DFT results

At the r²SCAN level, hexagonal Sc3NiIn5 (P-62m, No. 189) shows a resistivity–mean free path product along the worst axis of 36.8 ×10⁻¹⁶ Ω m².